[r²SCAN+rVV10] orthorhombic TaSi₂C₃(0 1 0) surface in Cmc2₁, #36, 8.5 Å film: calculated bandgap = 0.00 eV